Simulation summary

With HSE, we obtain for interstitial Au in diamond cubic Si (space group Fd-3m) (charge 0, spin 1/2, about Td symmetry) (remark: this charge is never the stable one; probably depends on the cell's size) a N↑ − N↓ summed over all Au atoms of 0.13 electrons and a N↑ − N↓ summed over all Si atoms of 0.87 electrons.